{"compound": "GaAlNP", "space_group": "Pmm2", "method": "PBE", "V/N [Å³/atom]": 15.5}
{"compound": "CdSnSb2", "space_group": "R3m", "system": "+1.5% uniaxial strain parallel to [1-100]", "method": "PBEsol", "V/N [Å³/atom]": 34.5}
{"compound": "Ga3Al5As8", "space_group": "P3m1", "method": "GFN1-xTB (tight binding)", "V/N [Å³/atom]": 22.5}
{"compound": "Bi2RuAlO6", "space_group": "P4/mmm", "method": "MACE-MPA-0 (machine-learned potential)", "V/N [Å³/atom]": 11.9}